Simulation summary

Within HSE06, ZnPbHgSnS4 (Pmm2) is found to have an E_f of -0.36 eV/atom.

Within PBEsol, tetragonal Li₂ZnGeS₄ (I4̄2m, #121) is found to have an E_f of -0.90 eV/atom.

hexagonal KNbTe₂ (P6̄m2, #187) was studied in r²SCAN, where its E_f equals -0.77 eV/atom.

trigonal AlSnO₃ (P3̄1m, #162) was studied in LDA, where its E_f equals -2.43 eV/atom.

rhombohedral Ga₇As₂Sb₅ (R3m, #160) was studied in PBEsol, where its E_f equals -0.15 eV/atom.

Within r²SCAN, tetragonal Y₂CoPtB (P4/mmm, #123) is found to have an E_f of -0.50 eV/atom.

Within PBEsol, monoclinic HgZnCd₂SSe₃ (Cm, #8) is found to have an E_f of -0.51 eV/atom.

Within BEEF-vdW, tetragonal Zr₅VAu₂ (P4̄m2, #115) (remark: not the ground state) is found to have an E_f of -0.21 eV/atom.

CsRb3I8 (Cm) was studied in vdW-DF3-opt2, where its E_f equals -1.34 eV/atom.

Within HSE06, AlIn2BNP3 (Cm) is found to have an E_f of -0.18 eV/atom.

Within PBEsol, tetragonal TaIrPtNi (I4̄m2, #119) is found to have an E_f of -0.58 eV/atom.

Within r²SCAN, tetragonal RuRh₃Al₄ (P4/mmm, #123) is found to have an E_f of -1.09 eV/atom.

Within HSE06, tetragonal La₃AgN₃ (P4/mmm, #123) (remark: doubtful: it includes the strain energy of another functional's geometry) is found to have an E_f of -1.07 eV/atom.

Pd9Al2In (Immm) was studied in PBEsol, where its E_f equals -0.57 eV/atom.

Within r²SCAN, rhombohedral Pb₇STe₆ (R3̄m, #166) is found to have an E_f of -0.53 eV/atom.

Within PBEsol, tetragonal LaYSbO₂ (I4mm, #107) is found to have an E_f of -2.75 eV/atom.

trigonal Hf₂Ti₃N₄ (P3̄m1, #164) was studied in r2SCAN+SOC, where its E_f equals -1.74 eV/atom.

MoVC (P21/m) was studied in LDA, where its E_f equals -0.36 eV/atom.

trigonal magnesium orthogermanate (P3̄m1, #164) was studied in PBEsol, where its E_f equals -2.39 eV/atom.

tetragonal La₃MgN (P4/mmm, #123) was studied in PBEsol, where its E_f equals -0.61 eV/atom.

monoclinic Ca₂Cd₃ZnO₆ (C2, #5) was studied in PBEsol, where its E_f equals -1.63 eV/atom.

Within PBEsol, orthorhombic IrCu₂Al₄ (Cmmm, #65) is found to have an E_f of -0.48 eV/atom.

Within PBEsol, CaTiIr2Ge (I-4m2) is found to have an E_f of -0.65 eV/atom.

Within SCAN, PtPdAgIn (Pmmm) is found to have an E_f of -0.38 eV/atom.

Within r²SCAN, ScAlN2 (C2/m) is found to have an E_f of -1.73 eV/atom.

Within AM05, monoclinic Ba₃SrAg₄Te₆ (Cm, #8) (remark: doubtful: it includes the strain energy of another functional's geometry) is found to have an E_f of -1.01 eV/atom.

tetragonal TiMoWAl (P4mm, #99) was studied in BEEF-vdW, where its E_f equals -0.19 eV/atom.

Within LAK, trigonal Hf₂SnS₆ (P3̄m1, #164) (remark: doubtful: it includes the strain energy of another functional's geometry) is found to have an E_f of -1.40 eV/atom.

WTiS2Se2 (P3m1) was studied in mBEEF (remark: doubtful: it includes the strain energy of another functional's geometry), where its E_f equals -0.85 eV/atom.

Within HSE06, trigonal Sc₅FePo₆ (P3̄1m, #162) (remark: not the ground state) is found to have an E_f of -0.85 eV/atom.

Within r2SCAN+SOC, monoclinic Rb₃La₃S₃Te₂Se (Cm, #8) is found to have an E_f of -2.02 eV/atom.

orthorhombic MgScNi (Cmcm, #63) was studied in PBEsol, where its E_f equals -0.25 eV/atom.